Simulation summary

According to r2SCAN meta-GGA, half-Heusler NbRuSb (space group F-43m, No. 216) has a density of 8.96 g/cm³, an energy above competing phases of -218 meV/atom and a cohesive energy of 5.62 eV/atom. At the HSE06 hybrid DFT level, ThZnSbP (space group P3m1, No. 156) shows a net magnetic moment of 0.0 μB/atom.